PBEsol ΔSCF on r2SCAN+rVV10 geometries predicts that a C atom (in CH3; bonded to 3 H, and to Pt of the surface; one of 2 alike) of reacted GaMe3 (split into CH3Ga (on Pt) and 2 × CH3 (on Pt)) on bare Pt(111) slab (θ = 0.94 nm⁻²) (remark: its lab check passed, but had no case like this; other products may be lower) has a BE(C 1s) relative to the Fermi edge with single-line experimental calibration of 283.03 eV.